Calculations on the point defect Ti_i in AlAs8Ga7 (F-43m) (alloy with an ordered atomic arrangement) with HSE06 (remark: a lower state may be missing; this method missed its lab check on levels) yield an emission width at 300 K (electron capture at charge +2) of 0.20 eV.
With DD-RSH-CAM, we obtain for the point defect Sn_Zn in MgSe4Zn3 (P-43m) (alloy with an ordered atomic arrangement) an emission width at 300 K (hole capture at charge +1) of 0.42 eV.